{"formula": "Ir", "sg": "Fm-3m, No. 225", "case": "unsupported nanowire of diameter 0.45 nm with its axis along [110], made, 3 atoms per repeat, 300 K, current along the wire", "xc": "RPBE on rescaled r²SCAN geometries", "remark": "not checked against measurements; the relaxation wasn't fully converged; functionals differ widely on its moments", "ballistic conductance at -0.2 eV relative to the Fermi level [G₀]": 3.42, "ballistic conductance at -0.1 eV relative to the Fermi level [G₀]": 3.94, "ballistic conductance at +0.1 eV relative to the Fermi level [G₀]": 3.85, "ballistic conductance at +0.2 eV relative to the Fermi level [G₀]": 4.23}
{"formula": "AlCo", "sg": "Pm-3m, No. 221", "case": "unsupported nanowire of diameter 0.64 nm with its axis along [111], made, 14 atoms per repeat, as Al7Co7, 300 K, current along the wire", "xc": "RPBE on rescaled PBEsol geometries", "remark": "not checked against measurements", "ballistic Landauer conductance [G₀]": 3.20, "ballistic conductance normalised to cross-sectional area [×10¹⁵ S/m²]": 0.743, "conductance per unit cross section relative to bulk in the ballistic limit": 1.76, "σ/σ_bulk (same constant τ)": 1.39, "relative contribution of the majority spin channel to the total ballistic conductance [%]": 53}
{"formula": "AlIr", "sg": "Pm-3m, No. 221", "case": "unsupported nanowire of diameter 0.57 nm with its axis along [110], made, 8 atoms per repeat, as Al4Ir4, 300 K, current along the wire", "xc": "PBEsol on rescaled r²SCAN geometries", "remark": "not checked against measurements", "ballistic conductance at -0.2 eV relative to the Fermi level [G₀]": 2.05, "ballistic conductance at -0.1 eV relative to the Fermi level [G₀]": 1.11, "ballistic conductance at +0.1 eV relative to the Fermi level [G₀]": 1.69, "ballistic conductance at +0.2 eV relative to the Fermi level [G₀]": 3.70}
{"formula": "Os", "sg": "P63/mmc, No. 194", "case": "unsupported nanowire of diameter 0.96 nm with its axis along [2-1-10], made, 14 atoms per repeat, 300 K, current along the wire", "xc": "PBEsol on rescaled r²SCAN geometries", "remark": "not checked against measurements; functionals differ widely on its moments", "ballistic conductance at -0.2 eV relative to the Fermi level [G₀]": 13.8, "ballistic conductance at -0.1 eV relative to the Fermi level [G₀]": 14.9, "ballistic conductance at +0.1 eV relative to the Fermi level [G₀]": 15.5, "ballistic conductance at +0.2 eV relative to the Fermi level [G₀]": 14.3}
{"formula": "CuAl2", "sg": "I4/mcm", "case": "free-standing 0.95 nm diameter [110] nanowire, 42 atoms per repeat, as Al28Cu14, 300 K, current along the wire", "xc": "RPBE on rescaled r²SCAN geometries", "remark": "not checked against measurements", "ballistic Landauer conductance [G₀]": 3.46, "ballistic conductance normalised to cross-sectional area [×10¹⁵ S/m²]": 0.362, "conductance per unit cross section relative to bulk in the ballistic limit": 0.410, "σ/σ_bulk (same constant τ)": 0.173}
{"formula": "W", "sg": "Im-3m, No. 229", "case": "unsupported nanowire of diameter 0.86 nm with its axis along [111], made, 10 atoms per repeat, 300 K, current along the wire", "xc": "RPBE on rescaled r²SCAN geometries", "remark": "not checked against measurements", "ballistic Landauer conductance [G₀]": 10.7, "ballistic conductance normalised to cross-sectional area [×10¹⁵ S/m²]": 1.41, "conductance per unit cross section relative to bulk in the ballistic limit": 1.63, "σ/σ_bulk (same constant τ)": 0.906}
{"formula": "Ru", "sg": "P63/mmc, No. 194", "case": "unsupported nanowire of diameter 1.21 nm with its axis along [2-1-10], made, 23 atoms per repeat, 300 K, current along the wire", "xc": "r2SCAN", "remark": "not checked against measurements; magnetic here, unlike the bulk, perhaps spuriously; functionals differ widely on its moments; its moments gain little, and may vanish with more k-points", "ballistic conductance at -0.2 eV relative to the Fermi level [G₀]": 19.3, "ballistic conductance at -0.1 eV relative to the Fermi level [G₀]": 20.5, "ballistic conductance at +0.1 eV relative to the Fermi level [G₀]": 22.1, "ballistic conductance at +0.2 eV relative to the Fermi level [G₀]": 21.9}
{"formula": "Al", "sg": "Fm-3m, No. 225", "case": "unsupported nanowire of diameter 1.98 nm with its axis along [110], made, 55 atoms per repeat, 300 K, current along the wire", "xc": "r2SCAN", "remark": "not checked against measurements", "ballistic Landauer conductance [G₀]": 36.2, "ballistic conductance normalised to cross-sectional area [×10¹⁵ S/m²]": 0.907, "conductance per unit cross section relative to bulk in the ballistic limit": 0.660, "σ/σ_bulk (same constant τ)": 0.385}
{"formula": "Mo", "sg": "Im-3m", "case": "free-standing 0.6 nm diameter [111] nanowire, 5 atoms per repeat, 300 K, current along the wire", "xc": "PBEsol + non-self-consistent spin-orbit coupling on rescaled r²SCAN geometries", "remark": "not checked against measurements", "ballistic conductance at -0.2 eV relative to the Fermi level [G₀]": 5.75, "ballistic conductance at -0.1 eV relative to the Fermi level [G₀]": 5.89, "ballistic conductance at +0.1 eV relative to the Fermi level [G₀]": 6.00, "ballistic conductance at +0.2 eV relative to the Fermi level [G₀]": 6.23}
{"formula": "Au", "sg": "Fm-3m, No. 225", "case": "unsupported nanowire of diameter 1.04 nm with its axis along [110], made, 14 atoms per repeat, 300 K, current along the wire", "xc": "PBEsol on rescaled r²SCAN geometries", "remark": "not checked against measurements", "ballistic conductance at -0.2 eV relative to the Fermi level [G₀]": 10.2, "ballistic conductance at -0.1 eV relative to the Fermi level [G₀]": 11.0, "ballistic conductance at +0.1 eV relative to the Fermi level [G₀]": 11.5, "ballistic conductance at +0.2 eV relative to the Fermi level [G₀]": 11.6}
{"formula": "Pt", "sg": "Fm-3m, No. 225", "case": "unsupported nanowire of diameter 0.46 nm with its axis along [110], made, 3 atoms per repeat, 300 K, current along the wire", "xc": "r²SCAN on rescaled PBEsol geometries", "remark": "not checked against measurements; functionals differ widely on its moments; its moments gain little, and may vanish with more k-points; another spin state competes", "ballistic conductance at -0.2 eV relative to the Fermi level [G₀]": 4.30, "ballistic conductance at -0.1 eV relative to the Fermi level [G₀]": 4.20, "ballistic conductance at +0.1 eV relative to the Fermi level [G₀]": 4.08, "ballistic conductance at +0.2 eV relative to the Fermi level [G₀]": 4.29}
{"formula": "NTi", "sg": "Fm-3m, No. 225", "case": "unsupported nanowire of diameter 1.19 nm with its axis along [100], made, 50 atoms per repeat, as Ti25N25, 300 K, current along the wire", "xc": "r2SCAN", "remark": "not checked against measurements", "ballistic Landauer conductance [G₀]": 16.5, "ballistic conductance normalised to cross-sectional area [×10¹⁵ S/m²]": 1.14, "conductance per unit cross section relative to bulk in the ballistic limit": 1.02, "σ/σ_bulk (same constant τ)": 0.840}
{"formula": "PtSi", "sg": "Pnma, No. 62", "case": "unsupported nanowire of diameter 0.86 nm with its axis along [010], made, 14 atoms per repeat, as Pt7Si7, 300 K, current along the wire", "xc": "PBEsol on rescaled r²SCAN geometries", "remark": "not checked against measurements; partly reconstructed from the ideal cut", "ballistic Landauer conductance [G₀]": 3.29, "ballistic conductance normalised to cross-sectional area [×10¹⁵ S/m²]": 0.440, "conductance per unit cross section relative to bulk in the ballistic limit": 1.01, "σ/σ_bulk (same constant τ)": 0.607}
{"formula": "NTa", "sg": "P-6m2, No. 187", "case": "unsupported nanowire of diameter 0.61 nm with its axis along [2-1-10], made, 8 atoms per repeat, as Ta4N4, 300 K, current along the wire", "xc": "RPBE on rescaled r²SCAN geometries", "remark": "not checked against measurements", "ballistic conductance at -0.2 eV relative to the Fermi level [G₀]": 2.08, "ballistic conductance at -0.1 eV relative to the Fermi level [G₀]": 2.87, "ballistic conductance at +0.1 eV relative to the Fermi level [G₀]": 2.95, "ballistic conductance at +0.2 eV relative to the Fermi level [G₀]": 2.26}
{"formula": "RhSi", "sg": "P213", "case": "free-standing 1.04 nm diameter [111] nanowire, 54 atoms per repeat, as Rh27Si27, 300 K, current along the wire", "xc": "PBEsol on rescaled r²SCAN geometries", "remark": "not checked against measurements; partly reconstructed from the ideal cut", "ballistic Landauer conductance [G₀]": 0.965, "ballistic conductance normalised to cross-sectional area [×10¹⁵ S/m²]": 0.0878, "conductance per unit cross section relative to bulk in the ballistic limit": 0.856, "σ/σ_bulk (same constant τ)": 0.151}
{"formula": "MoP", "sg": "P-6m2, No. 187", "case": "unsupported nanowire of diameter 1.18 nm with its axis along [0001], made, 24 atoms per repeat, as Mo12P12, 300 K, current along the wire", "xc": "r2SCAN", "remark": "not checked against measurements; another spin state competes", "ballistic conductance at -0.2 eV relative to the Fermi level [G₀]": 11.8, "ballistic conductance at -0.1 eV relative to the Fermi level [G₀]": 9.88, "ballistic conductance at +0.1 eV relative to the Fermi level [G₀]": 11.7, "ballistic conductance at +0.2 eV relative to the Fermi level [G₀]": 13.1}
{"formula": "AlRu", "sg": "Pm-3m, No. 221", "case": "unsupported nanowire of diameter 1.52 nm with its axis along [110], made, 58 atoms per repeat, as Al29Ru29, 300 K, current along the wire", "xc": "r2SCAN", "remark": "not checked against measurements; magnetic here, unlike the bulk, perhaps spuriously; functionals differ widely on its moments; the k-mesh may miscount a channel", "ballistic Landauer conductance [G₀]": 13.4, "ballistic conductance normalised to cross-sectional area [×10¹⁵ S/m²]": 0.570, "conductance per unit cross section relative to bulk in the ballistic limit": 0.419, "σ/σ_bulk (same constant τ)": 0.212, "relative contribution of the majority spin channel to the total ballistic conductance [%]": 51}
{"formula": "Cu", "sg": "Fm-3m, No. 225", "case": "unsupported nanowire of diameter 1.99 nm with its axis along [110], made, 69 atoms per repeat, 300 K, current along the wire", "xc": "r2SCAN", "remark": "not checked against measurements; the k-mesh may miscount a channel", "ballistic Landauer conductance [G₀]": 45.0, "ballistic conductance normalised to cross-sectional area [×10¹⁵ S/m²]": 1.12, "conductance per unit cross section relative to bulk in the ballistic limit": 0.951, "σ/σ_bulk (same constant τ)": 0.792}
{"formula": "AlPt", "sg": "P213, No. 198", "case": "unsupported nanowire of diameter 0.48 nm with its axis along [100], made, 6 atoms per repeat, as Al3Pt3, 300 K, current along the wire", "xc": "PBEsol + non-self-consistent spin-orbit coupling on rescaled r²SCAN geometries", "remark": "not checked against measurements; partly reconstructed from the ideal cut", "ballistic conductance at -0.2 eV relative to the Fermi level [G₀]": 2.66, "ballistic conductance at -0.1 eV relative to the Fermi level [G₀]": 2.99, "ballistic conductance at +0.1 eV relative to the Fermi level [G₀]": 3.01, "ballistic conductance at +0.2 eV relative to the Fermi level [G₀]": 3.21}
{"formula": "AsTa", "sg": "I41md, No. 109", "case": "unsupported nanowire of diameter 1.64 nm with its axis along [100], made, 42 atoms per repeat, as Ta21As21, 300 K, current along the wire", "xc": "r2SCAN", "remark": "not checked against measurements; partly reconstructed from the ideal cut; magnetic here, unlike the bulk, perhaps spuriously; functionals differ widely on its moments; its moments gain little, and may vanish with more k-points; the k-mesh may miscount a channel", "ballistic Landauer conductance [G₀]": 4.57, "ballistic conductance normalised to cross-sectional area [×10¹⁵ S/m²]": 0.167, "conductance per unit cross section relative to bulk in the ballistic limit": 4.10, "σ/σ_bulk (same constant τ)": 1.19, "relative contribution of the majority spin channel to the total ballistic conductance [%]": 50}
{"formula": "Rh", "sg": "Fm-3m, No. 225", "case": "unsupported nanowire of diameter 0.44 nm with its axis along [110], made, 3 atoms per repeat, 300 K, current along the wire", "xc": "RPBE on rescaled r²SCAN geometries", "remark": "not checked against measurements; the relaxation wasn't fully converged", "ballistic conductance at -0.2 eV relative to the Fermi level [G₀]": 4.22, "ballistic conductance at -0.1 eV relative to the Fermi level [G₀]": 4.36, "ballistic conductance at +0.1 eV relative to the Fermi level [G₀]": 4.88, "ballistic conductance at +0.2 eV relative to the Fermi level [G₀]": 4.82}
{"formula": "Ag", "sg": "Fm-3m, No. 225", "case": "unsupported nanowire of diameter 0.57 nm with its axis along [100], made, 6 atoms per repeat, 300 K, current along the wire", "xc": "r2SCAN", "remark": "not checked against measurements; very sensitive to the Fermi level", "ballistic conductance at -0.2 eV relative to the Fermi level [G₀]": 1.36, "ballistic conductance at -0.1 eV relative to the Fermi level [G₀]": 1.09, "ballistic conductance at +0.1 eV relative to the Fermi level [G₀]": 2.98, "ballistic conductance at +0.2 eV relative to the Fermi level [G₀]": 3.00}
{"formula": "TiSi2", "sg": "Cmcm", "case": "free-standing 0.55 nm diameter [100] nanowire, 6 atoms per repeat, as Ti2Si4, 300 K, current along the wire", "xc": "PBEsol on rescaled r²SCAN geometries", "remark": "not checked against measurements; very sensitive to the Fermi level", "ballistic conductance at -0.2 eV relative to the Fermi level [G₀]": 4.12, "ballistic conductance at -0.1 eV relative to the Fermi level [G₀]": 3.54, "ballistic conductance at +0.1 eV relative to the Fermi level [G₀]": 1.97, "ballistic conductance at +0.2 eV relative to the Fermi level [G₀]": 2.60}
{"formula": "AlRh", "sg": "Pm-3m, No. 221", "case": "unsupported nanowire of diameter 0.57 nm with its axis along [110], made, 8 atoms per repeat, as Al4Rh4, 300 K, current along the wire", "xc": "PBEsol + non-self-consistent spin-orbit coupling on rescaled r²SCAN geometries", "remark": "not checked against measurements", "ballistic conductance at -0.2 eV relative to the Fermi level [G₀]": 3.50, "ballistic conductance at -0.1 eV relative to the Fermi level [G₀]": 4.17, "ballistic conductance at +0.1 eV relative to the Fermi level [G₀]": 3.85, "ballistic conductance at +0.2 eV relative to the Fermi level [G₀]": 4.02}
{"formula": "Ta", "sg": "Im-3m, No. 229", "case": "unsupported nanowire of diameter 0.63 nm with its axis along [110], made, 8 atoms per repeat, 300 K, current along the wire", "xc": "RPBE on rescaled r²SCAN geometries", "remark": "not checked against measurements; functionals differ widely on its moments; its moments gain little, and may vanish with more k-points", "ballistic Landauer conductance [G₀]": 4.63, "ballistic conductance normalised to cross-sectional area [×10¹⁵ S/m²]": 1.14, "conductance per unit cross section relative to bulk in the ballistic limit": 0.676, "σ/σ_bulk (same constant τ)": 0.495}
{"formula": "Si2W", "sg": "I4/mmm, No. 139", "case": "unsupported nanowire of diameter 0.46 nm with its axis along [100], made, 4 atoms per repeat, as W2Si2, 300 K, current along the wire", "xc": "r2SCAN", "remark": "not checked against measurements; the relaxation wasn't fully converged; magnetic here, unlike the bulk, perhaps spuriously; functionals differ widely on its moments", "ballistic Landauer conductance [G₀]": 2.01, "ballistic conductance normalised to cross-sectional area [×10¹⁵ S/m²]": 0.930, "conductance per unit cross section relative to bulk in the ballistic limit": 7.22, "σ/σ_bulk (same constant τ)": 10.3, "relative contribution of the majority spin channel to the total ballistic conductance [%]": 25}
{"formula": "Co", "sg": "P63/mmc, No. 194", "case": "unsupported nanowire of diameter 0.43 nm with its axis along [10-10], made, 6 atoms per repeat, 300 K, current along the wire", "xc": "r²SCAN on rescaled PBEsol geometries", "remark": "not checked against measurements; a lower magnetic state may have been missed", "ballistic Landauer conductance [G₀]": 2.02, "ballistic conductance normalised to cross-sectional area [×10¹⁵ S/m²]": 1.05, "conductance per unit cross section relative to bulk in the ballistic limit": 1.02, "σ/σ_bulk (same constant τ)": 1.58, "relative contribution of the majority spin channel to the total ballistic conductance [%]": 74}
{"formula": "NZr", "sg": "Fm-3m, No. 225", "case": "unsupported nanowire of diameter 0.43 nm with its axis along [110], made, 4 atoms per repeat, as Zr2N2, 300 K, current along the wire", "xc": "r2SCAN", "remark": "not checked against measurements; magnetic here, unlike the bulk, perhaps spuriously", "ballistic conductance at -0.2 eV relative to the Fermi level [G₀]": 0.0195, "ballistic conductance at -0.1 eV relative to the Fermi level [G₀]": 0.0004, "ballistic conductance at +0.1 eV relative to the Fermi level [G₀]": 0.0001, "ballistic conductance at +0.2 eV relative to the Fermi level [G₀]": 0.0064}
{"formula": "RuSi", "sg": "Pm-3m, No. 221", "case": "unsupported nanowire of diameter 0.78 nm with its axis along [110], made, 16 atoms per repeat, as Ru8Si8, 300 K, current along the wire", "xc": "RPBE on rescaled r²SCAN geometries", "remark": "not checked against measurements", "ballistic Landauer conductance [G₀]": 5.89, "ballistic conductance normalised to cross-sectional area [×10¹⁵ S/m²]": 0.928, "conductance per unit cross section relative to bulk in the ballistic limit": 2.10, "σ/σ_bulk (same constant τ)": 0.838, "relative contribution of the majority spin channel to the total ballistic conductance [%]": 41}
{"formula": "AsNb", "sg": "I41md, No. 109", "case": "unsupported nanowire of diameter 0.61 nm with its axis along [110], made, 8 atoms per repeat, as Nb4As4, 300 K, current along the wire", "xc": "RPBE on rescaled r²SCAN geometries", "remark": "not checked against measurements; partly reconstructed from the ideal cut", "ballistic Landauer conductance [G₀]": 3.00, "ballistic conductance normalised to cross-sectional area [×10¹⁵ S/m²]": 0.792, "conductance per unit cross section relative to bulk in the ballistic limit": 13.2, "σ/σ_bulk (same constant τ)": 25.8}
{"formula": "Al3Ti", "sg": "I4/mmm, No. 139", "case": "unsupported nanowire of diameter 0.61 nm with its axis along [110], made, D022 structure, 10 atoms per repeat, as Al7Ti3, 300 K, current along the wire", "xc": "PBEsol on rescaled r²SCAN geometries", "remark": "not checked against measurements", "ballistic conductance at -0.2 eV relative to the Fermi level [G₀]": 2.00, "ballistic conductance at -0.1 eV relative to the Fermi level [G₀]": 2.37, "ballistic conductance at +0.1 eV relative to the Fermi level [G₀]": 2.62, "ballistic conductance at +0.2 eV relative to the Fermi level [G₀]": 2.46}
{"formula": "AlNi", "sg": "Pm-3m, No. 221", "case": "unsupported nanowire of diameter 0.79 nm with its axis along [100], made, 12 atoms per repeat, as Al6Ni6, 300 K, current along the wire", "xc": "PBEsol on rescaled r²SCAN geometries", "remark": "not checked against measurements; functionals differ widely on its moments; its moments gain little, and may vanish with more k-points", "ballistic conductance at -0.2 eV relative to the Fermi level [G₀]": 5.07, "ballistic conductance at -0.1 eV relative to the Fermi level [G₀]": 6.02, "ballistic conductance at +0.1 eV relative to the Fermi level [G₀]": 7.86, "ballistic conductance at +0.2 eV relative to the Fermi level [G₀]": 7.36}